First-principles data

Crystal & Symmetry & Method & Magnetic moment per atom [μB/atom] \\
\hline
trigonal ReO(CN) & P31m, #157 & r²SCAN & 0.00 \\
TiNb4SiB2 & I4/mcm & r²SCAN & 0.00 \\
VMnIrGa & Imm2 & r²SCAN & 0.00 \\
Cs2MnP2O7 & Pmmn & r2SCAN+U & 0.00 \\